Simulation summary

DD-PBE0 on HSE06 geometries gives an Al–F defect pair (AlSi–FO) in zircon-type hafnium orthosilicate (charge +1, spin 1/2, about C1 symmetry, nucleus: Hf with 8 O at 2.05 to 2.29 Å, 2.2 Å from the atom with the most spin) (remark: the isotropic part lacks core polarization) a ¹⁷⁷Hf Fermi contact hyperfine interaction of -14.1 MHz and a ¹⁷⁷Hf anisotropic hyperfine parameter b (A∥ = a + 2b) of -0.80 MHz.

HSE06 on r2SCAN geometries predicts that a Ga atom (bonded to 4 O; 1.70 Å from the defect) at an O vacancy (charge +2; the missing O was bonded to 3 Ga; nearest metals Ga at 1.7 Å, Ga at 2.1 Å, Ga at 2.2 Å, Ga at 2.5 Å and Ga at 3.3 Å) in amorphous In-Ga oxide (In:Ga = 1:5) (remark: such values missed their lab check; a learned potential made the glass; the sign means little, as η is near 1) has a ⁷¹Ga NMR quadrupolar coupling parameter C_Q of 13.4 MHz.